Computed values

Ba2FeCrO8 (P21/m) by r2SCAN -> V/N 15 A^3/atom
rhombohedral Li$_{12}$Te$_{5}$I$_{2}$ (R$\bar{3}$m, No. 166) by r2SCAN+rVV10 -> V/N 25 A^3/atom
Ge7PrRh3 (#100) by r2SCAN -> V/N 18 A^3/atom
hexagonal La$_{3}$CuTiS$_{7}$ (P6$_{3}$, No. 173) by r2SCAN -> V/N 23 A^3/atom